Simulation summary

formula; symmetry; theory; remark; result
OsPtLi2O6; R-3; MACE-MPA-0 (machine-learned potential); -; "modulus of rigidity (Hill average) 69.43 GPa; Hill Young's modulus E_H 178.3 GPa; second-order elastic constant C11 233.3 GPa; second-order elastic constant C12 86.41 GPa; second-order elastic constant C13 102.0 GPa; second-order elastic constant C33 194.3 GPa"
PbSiC2; P3m1; GGA-PBEsol; -; "modulus of rigidity (Hill average) 93.00 GPa; Hill Young's modulus E_H 229.8 GPa; second-order elastic constant C11 276.9 GPa; second-order elastic constant C12 80.99 GPa; second-order elastic constant C13 60.75 GPa"
InBPSb; R3m; PET-OMat-S (machine-learned potential); -; "modulus of rigidity (Hill average) 42.04 GPa; Hill Young's modulus E_H 104.6 GPa; second-order elastic constant C11 127.2 GPa; second-order elastic constant C12 34.62 GPa; second-order elastic constant C13 33.29 GPa; second-order elastic constant C33 158.2 GPa"
GaInSe3; P6_3/mmc; GGA-PBE; doubtful; "modulus of rigidity (Hill average) 16.48 GPa; Hill Young's modulus E_H 44.89 GPa; second-order elastic constant C11 74.22 GPa; second-order elastic constant C12 59.28 GPa; second-order elastic constant C13 30.82 GPa; second-order elastic constant C33 98.55 GPa"
InScN2; R3m; GGA-PBEsol; -; "modulus of rigidity (Hill average) 45.88 GPa; Hill Young's modulus E_H 124.2 GPa; second-order elastic constant C11 229.6 GPa; second-order elastic constant C12 113.5 GPa; second-order elastic constant C13 90.25 GPa"
PbNiCu2S4; I-4; SevenNet-0 (machine-learned potential); -; "modulus of rigidity (Hill average) 10.28 GPa; Hill Young's modulus E_H 29.20 GPa; second-order elastic constant C11 75.65 GPa; second-order elastic constant C12 60.47 GPa; second-order elastic constant C13 56.28 GPa; second-order elastic constant C33 63.22 GPa"
Ni2Co2Zr3Si5; Pmm2; MACE-MPA-0 (machine-learned potential); -; "modulus of rigidity (Hill average) 45.19 GPa; Hill Young's modulus E_H 122.9 GPa"
Pb4SSe3; Pmmm; PET-OMAD-S (machine-learned potential); -; "modulus of rigidity (Hill average) 22.79 GPa; Hill Young's modulus E_H 59.16 GPa"
ZrWSSe3; P3m1; GFN1-xTB (tight binding); doubtful: it relaxed to a cell whose proportions differ from the given one's by over 8%; "modulus of rigidity (Hill average) 21.02 GPa; Hill Young's modulus E_H 55.49 GPa; second-order elastic constant C11 130.5 GPa; second-order elastic constant C12 46.66 GPa; second-order elastic constant C13 16.22 GPa"
SnSrS2; P2_1/c; SevenNet-0 (machine-learned potential); -; "modulus of rigidity (Hill average) 12.13 GPa; Hill Young's modulus E_H 31.97 GPa; polycrystalline Poisson's ratio ν (Hill average) 0.318; longitudinal sound velocity v_l (polycrystalline) 3.341 km/s; shear sound speed (polycrystalline) 1.726 km/s; Debye temperature (elastic) 190.4 K"
ordered AgInSe0.5Te1.5; Amm2; PET-MAD-S 1.6 (machine-learned potential); -; "modulus of rigidity (Hill average) 9.28 GPa; Hill Young's modulus E_H 25.77 GPa; highest Gamma-point phonon wavenumber of the calculated cell 199.8 cm⁻¹; relative energy E_rel (reference: C2 ordering) 64.69 meV atom⁻¹"
InTiO3; R3c; SevenNet-l3i5 (machine-learned potential); -; "modulus of rigidity (Hill average) 41.80 GPa; Hill Young's modulus E_H 108.2 GPa; second-order elastic constant C11 145.1 GPa; second-order elastic constant C12 58.17 GPa; second-order elastic constant C13 60.78 GPa; second-order elastic constant C33 138.8 GPa"